Simulation summary

RPBE//rev-vdW-DF2 run on surface reaction CH3CN_ads → CH2CN_ads + H_ads on single-crystal Cu(111) (remark: not checked against measurements) finished: reaction energy E_rxn, non-interacting separate adsorbates = 0.88 eV
rev-vdW-DF2 run on surface reaction CH3C(O)CHCHCHC_ads → CH2C(O)CHCHCHC_ads + H_ads on single-crystal Rh(211) (remark: not checked against measurements) finished: reaction energy E_rxn, non-interacting separate adsorbates = 0.02 eV
optB88-vdW//rev-vdW-DF2 run on surface reaction RuO(CH2CHCHCH2)_ads → Ru(CH2CHCHCH2)_ads + O_ads on single-crystal Ru(10-15) (remark: this method puts whole depositions too far uphill; a bond is so stretched that an adsorbate may be little more than its pieces) finished: reaction energy E_rxn, non-interacting separate adsorbates = -0.49 eV
RPBE//rev-vdW-DF2 run on surface dissociation step TiBr2* + * → TiBr* + Br* on N/Ti-terminated TiN(100) (remark: this method puts whole depositions too far uphill) finished: reaction energy E_rxn, non-interacting separate adsorbates = 1.19 eV
r²SCAN+rVV10 run on bare Si0.5Ge0.5(100), with buckled dimers (p(2×2)), reaction Ge2H6 → GeH3* + GeH3*, 1.22 nm² cell (remark: not checked against measurements; one random arrangement of the alloy) finished: final-state energy with products adsorbed, relative to reactants at infinite separation = -2.19 eV
r²SCAN+rVV10 run on methylated amorphous SiO2 with 2.8 Si-CH3/nm² and 1.4 OH/nm² (model of SiOCH), reaction O-H* + RuCpEt(CO)2 → O-Ru(C5H5)(CO)2* + C2H6 (RuCpEt(CO)2 = dicarbonyl(cyclopentadienyl)(ethyl)ruthenium) at a full inhibitor layer of bis(dimethylamino)dimethylsilane (bound by SiMe2(NMe2)2 + H* → SiC4H12N* + C2H7N; 0.7 per nm²), 1.45 nm² cell (remark: not checked against measurements; one patch of a glass that a learned potential made; the slab may have a lower form) finished: final-state energy with products adsorbed, relative to reactants at infinite separation = -0.18 eV
HSE06-D3(BJ)//r²SCAN+rVV10 run on H-terminated Si0.75Ge0.25(001)-(2×1) at the in-plane lattice parameter of Si (−1.0% strain), reaction SiH2(g) + H* → SiH3* (insertion in a surface bond) at a surface Si atom, 2.36 nm² cell (remark: not checked against measurements; a structure isn't fully relaxed; one random arrangement of the alloy) finished: E(product) − E(separated reactants) = -3.04 eV
optB88-vdW//rev-vdW-DF2 run on *SiBr3CH3 → *SiBr2CH3 + *Br on C54-TiSi2(111) (Si-terminated) (remark: not checked against measurements) finished: reaction energy E_rxn, non-interacting separate adsorbates = -0.65 eV
optB88-vdW//r²SCAN+rVV10 run on amorphous TiO2 with 4.1 OH per nm², reaction O-H* + Ru(EtCp)2 → O-Ru(EtCp)* + EtCpH (Ru(EtCp)2 = bis(ethylcyclopentadienyl)ruthenium), 1.46 nm² cell (remark: not checked against measurements; one patch of a glass that a learned potential made) finished: final-state energy with products adsorbed, relative to reactants at infinite separation = -0.64 eV, ΔEr for non-interacting reactants going to non-interacting products = 0.92 eV, by-product desorption energy = 1.56 eV
rev-vdW-DF2//r²SCAN+rVV10 run on clean (111) surface of platinum, reaction Mo(cht)(CO)3 → Mo(cht)(CO)2* + CO* (Mo(cht)(CO)3 = tricarbonyl(cycloheptatriene)molybdenum), 1.07 nm² cell (remark: not checked against measurements; its electronic state is in doubt) finished: reaction energy with the products still adsorbed and the surface annealed, referenced to the separated reactants = -3.47 eV
RPBE//rev-vdW-DF2 run on Al(CH3CH(CH2)CH3)3I* → Al(CH3CH(CH2)CH3)3* + I* on the Al-terminated Al3Ti(110) surface (remark: this method puts whole depositions too far uphill) finished: reaction energy E_rxn, non-interacting separate adsorbates = 0.19 eV
rev-vdW-DF2//r²SCAN+rVV10 run on OH-terminated amorphous HfO2 (6.7 OH nm⁻²), reaction O-H* + HfCp2Me2 → O-Hf(C5H5)2Me* + CH4 (HfCp2Me2 = bis(cyclopentadienyl)dimethylhafnium) at a full inhibitor layer of acetic acid (bound by AcOH + OH* → C2H3O2* + H2O; 6.7 per nm²), less one molecule per cell,, 1.19 nm² cell (remark: not checked against measurements; a surface atom is drawn up, over an unknown barrier; one patch of a glass that a learned potential made) finished: final-state energy with products adsorbed, relative to reactants at infinite separation = -1.44 eV, ΔEr for non-interacting reactants going to non-interacting products = -1.22 eV
PBE0-D3(BJ) on r²SCAN+rVV10 geometries run on a-SiCN:H (21 at.% H, Si46N32C26H28), reaction Si-N + NH3 → Si-NH2 + H-N of one molecule with one Si-N bond, mean over 3 typical bonds (remark: the same calculation in r2SCAN+rVV10 missed its lab check on reaction energies; the glass is a bond-switching model; this glass's gap and easiest reactions may be those of defects; many such bonds gave no path; at some sites the attacked bond doesn't fully break) finished: energy of reaction from the separated gas molecule and glass, negative when energetically favored = 1.28 eV
optB88-vdW//rev-vdW-DF2 run on splitting of IrCl(CO)2* into co-products IrCl(CO)* and CO* on the (111) face of iridium (remark: this method puts whole depositions too far uphill) finished: reaction energy E_rxn, non-interacting separate adsorbates = -0.37 eV
rev-vdW-DF2 run on dissociation step *Rh(C2H5)(CO)2 → *Rh(CO)2 + *C2H5 on the (110) facet of RhAl terminated by both Al and Rh (remark: this method puts whole depositions too far uphill) finished: reaction energy E_rxn, non-interacting separate adsorbates = -0.21 eV
r²SCAN+rVV10 run on Mo(110) with 0.9 F per nm² on its terrace, etch step *MoOF + *F → MoOF2(g) (the Mo is an adatom, and takes F from the terrace), 1.12 nm² cell (remark: not checked against measurements; the open-shell product is less sure) finished: ΔE_rxn including desorption of the products = 5.12 eV, E_des of the gaseous product = 4.59 eV
r²SCAN+rVV10//rev-vdW-DF2 run on HCO* → CH* + O* step on the Ni-terminated δ-Ni2Si(100) slab (axes b < a < c) (remark: not checked against measurements) finished: reaction energy E_rxn, non-interacting separate adsorbates = -0.25 eV
r²SCAN on r²SCAN+rVV10 geometries run on a-Si2N2O, reaction Si-N + H2O → Si-OH + H-N of one molecule with one Si-N bond, at one 1.88 Å bond picked for a low transition state, with the attacked Si bonded to 4 N, and the leaving N to 3 Si at angles of 89° and 156° to the bond (remark: the same calculation in r2SCAN+rVV10 missed its lab check on reaction energies; a learned potential made the glass) finished: energy of reaction from the separated gas molecule and glass, negative when energetically favored = -1.18 eV
r²SCAN+rVV10//rev-vdW-DF2 run on dissociation step *SiF3N(CH3)2 → *N(CH3)2 + *SiF3 on the (111) facet of NiSi terminated by both Ni and Si (remark: not checked against measurements) finished: reaction energy E_rxn, non-interacting separate adsorbates = -0.75 eV
r²SCAN+rVV10//rev-vdW-DF2 run on surface decomposition of MoOI* to MoO* + I* on the Si termination of tetragonal-phase MoSi2(112) (remark: this method puts whole depositions too far uphill) finished: reaction energy E_rxn, non-interacting separate adsorbates = 0.30 eV
r²SCAN+rVV10 run on W(110) at a terrace loading of 0.9 Br/nm², etch step *WBr + *Br → WBr2(g) (the W is an adatom, and takes Br from the terrace), 1.13 nm² cell (remark: not checked against measurements; the initial surface has a lower form; the open-shell product is less sure) finished: ΔE_rxn including desorption of the products = 6.99 eV
rev-vdW-DF2 run on P(CH3)2* → PCH3* + CH3* on Al-terminated θ-CuAl2(001) (remark: not checked against measurements) finished: reaction energy E_rxn, non-interacting separate adsorbates = -0.41 eV
optB88-vdW//r²SCAN+rVV10 run on amorphous Al2O3 with 7.2 OH per nm², reaction [C6H6N]* + MoOCl4 → Cl* + [C6H6N]MoOCl3 at a full inhibitor layer of aniline (bound by aniline + OH* → C6H6N* + H2O; 4.5 per nm²), less one molecule per cell,, 1.11 nm² cell (remark: not checked against measurements; one patch of a glass that a learned potential made; the slab has a lower form) finished: ΔEr for non-interacting reactants going to non-interacting products = -0.24 eV
optB88-vdW//rev-vdW-DF2 run on surface reaction SiH3N(CH3)2* → SiH2N(CH3)2* + H* on the Si-terminated MnP-type RhSi(011) surface (axes b < a < c) (remark: not checked against measurements) finished: reaction energy E_rxn, non-interacting separate adsorbates = -0.88 eV